Simulation summary

| crystal | case | theory | remark | solute–vacancy binding energy for an adjacent Mo vacancy (positive = attraction) [eV] | hopping barrier to a neighbouring vacant Mo site [eV] | relative activation energy for vacancy hopping vs Mo (barrier difference less binding) [eV] |
|---|---|---|---|---|---|---|
| Nb on Mo's site in amorphous Mo2C | mean over sites | PBEsol on r2SCAN geometries | not checked against measurements; a learned potential made the glass; sites were chosen for an easy hop of the host's atom | 0.12 | 0.70 | -0.41 |